Q: What does HSE12 give for a nanosheet of Hf3PtS8 (space group P2/m, monoclinic) (1 layer)?
A: The IP is 7.0 eV.

Q: What does HSE12 give for CrIr2 (space group Cmcm, orthorhombic)?
A: The electronic DOS in a window of about ±0.2 eV centered on the Fermi energy is 0.499 states/eV per atom.

Task: estimate the SOGGA11 result for a neutral Hf vacancy in ordered Hf0.5Ti0.5Rh3 (space group P4/mmm, tetragonal) (32-atom cell, from the pure elements) (remark: doubtful: it includes the strain energy of another functional's geometry).
Answer: defect formation enthalpy ΔH_f 5.0 eV

Q: What does HSE06 give for Se substituting for At in Ca2AgO6At (space group R3) (1 in 4)?
A: The calculated maximum bandgap in the neighbourhood of the Fermi energy is 2.113 eV.

Task: estimate the GAM result for CdIn15Se16 (space group P3m1, trigonal) (remark: doubtful: the moment doesn't fit the electron count, so bands are partly filled on this k-mesh).
Answer: calculated maximum bandgap in the neighbourhood of the Fermi energy 0.278 eV and calculated energy gap between occupied and unoccupied states 0.000 eV

Task: estimate the HSE12s result for the (010) surface of Nb5V (space group C2/m) (6.8 Å film).
Answer: E_vac − E_F 4.7 eV

Task: estimate the r²SCAN+SOC result for an AuAg2(100) slab (space group Immm, orthorhombic) (8.5 Å film) (remark: doubtful).
Answer: electronic DOS in a window of about ±0.2 eV centered on the Fermi energy 0.278 states/eV per atom

Task: estimate the HSE06 result for a Cd atom occupying an Au lattice site in Hf3Au2Al (space group Fd-3m, cubic) (1 in 8) (remark: doubtful: it includes the strain energy of another functional's geometry).
Answer: substitution energy E_sub 1.3 eV

Q: What does r2SCAN give for Sr6Ga9Al13Zn2 (space group P1, triclinic) (close pair)?
A: The electronic DOS in a window of about ±0.4 eV centered on the Fermi energy is 0.228 states/eV per atom and the pair interaction energy (negative = attractive) is -0.076 eV.

Task: estimate the LDA result for In6AlGa3P10 (space group C2, monoclinic) (remark: doubtful: it includes the strain energy of another functional's geometry).
Answer: formation energy -0.3 eV/atom

Q: What does r2SCAN give for Mg2Zn2Se3Te (space group Cm, monoclinic)?
A: The lattice parameter along the a axis is 13.82 Å, the lattice constant b is 4.195 Å and the cell parameter along the c axis is 7.289 Å.

Task: estimate the HSE06 result for a Ga atom occupying a Zn lattice site in Y2CuZnAs2O2 (space group P-4m2, tetragonal) (1 in 4).
Answer: substitution energy E_sub -0.3 eV

Task: estimate the r²SCAN+SOC result for TlGeSbBr6 (space group P312, trigonal) (remark: doubtful: it includes the strain energy of another functional's geometry).
Answer: formation energy -0.8 eV/atom

Task: estimate the LDA result for a neutral Zr-on-Sc antisite (site 3 of 4) in Sc9ZrAl2 (space group P4/mmm, tetragonal) (24-atom cell).
Answer: electronic DOS in a window of about ±0.4 eV centered on the Fermi energy 1.308 states/eV per atom

Q: What does PBEsol give for a neutral Se vacancy (next to 1 Mn and 2 Pt) in a sheet of MnPt2Se6 (27-atom cell) (remark: doubtful)?
A: The IP is 5.2 eV.

Q: What does LDA give for an ordered Cd0.5Hg0.5S(100) slab (space group Pna21, orthorhombic) (3.6 Å film)?
A: The IP is 5.8 eV.

Q: What does HSE06 give for the (10-11) surface of HgAs2 (space group P-3m1) (11.1 Å film) (remark: doubtful: it includes the strain energy of another functional's geometry)?
A: The surface formation energy is 0.3 J/m2.

Q: What does PBEsol give for In substituting for Si in Hf2TiSiO8 (space group I-4m2) (1 in 4)?
A: The substitution energy E_sub is 7.7 eV.

Q: What does WC give for a Br atom occupying an I lattice site (site 1 of 2) in a sheet of ZrI2 (1 in 24) (remark: doubtful)?
A: The electron affinity χ is 3.5 eV.

Task: estimate the HSE06 result for Nb substituting for Pd in δ-Pd2Al3 (space group P-3m1) (1 in 18).
Answer: electronic DOS in a window of about ±0.4 eV centered on the Fermi energy 0.263 states/eV per atom

Task: estimate the r²SCAN+D3(BJ)+SOC result for a Bi atom occupying a Cu lattice site in stannite-type Cu2ZnSnS4 (1 in 10) (remark: doubtful: it includes the strain energy of another functional's geometry).
Answer: substitution energy E_sub 3.4 eV

Q: What does SG4 give for a TlCdBr3(001) slab (space group Pnma, orthorhombic) (15.2 Å film)?
A: The calculated E_gap is 2.8 eV.

Q: What does r2SCAN give for a TiV3C2P2(11-20) slab (space group P3m1, trigonal) (6.1 Å film)?
A: The electronic DOS in a window of about ±0.2 eV centered on the Fermi energy is 0.634 states/eV per atom.

Q: What does r2SCAN give for the (010) surface of MgCdZn2Se4 (space group Cm) (10.3 Å film)?
A: The surface formation energy is 0.4 J/m2.

Task: estimate the r2SCAN result for a LaPtGe3(110) slab (space group P2/m, monoclinic) (12.0 Å film) (remark: doubtful: the cells may differ in a second way, such as a distortion that only some of them made, so their differences needn't come from the stated change).
Answer: surface formation energy 0.9 J/m2

Task: estimate the DSH result for KBa2TlI6 (space group R3, rhombohedral).
Answer: calculated maximum bandgap in the neighbourhood of the Fermi energy 5.954 eV and calculated energy gap between occupied and unoccupied states 5.954 eV

Task: estimate the r2SCAN result for an Ag atom occupying a Rh lattice site (site 1 of 2) in Rh3Ni2CuAl6 (space group C2/m, monoclinic) (1 in 9).
Answer: lattice parameter along the a axis 8.372 Å, lattice constant b 5.899 Å, cell parameter along the c axis 6.615 Å, mean dopant–neighbour distance over the 8 closest atoms 2.617 Å and lattice volume change on a per-atom basis 1.112 %

Task: estimate the r2SCAN result for a neutral C interstitial in Ta4CrFe3 (space group P4/mmm) (32-atom cell).
Answer: greatest distance moved by any host atom 0.325 Å

Q: What does HISS+SOC give for a TiNbSi(10-10) slab (space group P-62m, hexagonal) (5.9 Å film) (remark: doubtful: it includes the strain energy of another functional's geometry)?
A: The surface formation energy is 2.9 J/m2.

Q: What does r²SCAN+SOC give for the neutral Y self-interstitial in Y8CP3S4 (space group R-3m, rhombohedral) (32-atom cell, from the pure elements) (remark: doubtful: it includes the strain energy of another functional's geometry)?
A: The defect formation enthalpy ΔH_f is 5.4 eV.

Task: estimate the PBEsol result for a Mg atom occupying a Na lattice site in NaO4I (space group C2/c, monoclinic) (1 in 4).
Answer: substitution energy E_sub -1.3 eV

Task: estimate the r²SCAN+SOC result for LiCu3AgZn4 (space group Imm2, orthorhombic).
Answer: cell volume per atom 13 Å³ per atom